First-principles data

Calculations on WNbCr2O8 [P2] with r²SCAN yield a net moment of 0.58 μB/atom.
With r²SCAN, we obtain for Sc2CuKS4 [Cmcm] a net moment of 0.00 μB/atom.
Calculations on BeCuYSi2 [I-4m2] with PBE yield a net moment of 0.00 μB/atom.
Calculations on Sr2(OH)3F [P21] with r2SCAN+rVV10 yield a net moment of 0.00 μB/atom.
With r²SCAN, we obtain for ReTh2CrN6 [Fm-3m] a net moment of 0.00 μB/atom.
With r2SCAN+rVV10, we obtain for RbScC2O6 [R-3m] a net moment of 0.00 μB/atom.
With r²SCAN, we obtain for LiAl4 [F-43m] a net moment of 0.00 μB/atom.
With r²SCAN, we obtain for TiIrO4 [Pmmm] a net moment of 0.00 μB/atom.